Within r²SCAN, missing O atom near the interface of amorphous HfO₂ with amorphous In₂O₃ (at a depth of 3.7 Å in amorphous In₂O₃ from interface 1, 3-fold coordinated by In) (remark: one site in one model; shallow levels aren't counted; a lower structure may be missing) is found to have a lowest-formation-energy charge state across the whole amorphous In₂O₃ band gap of 2 e.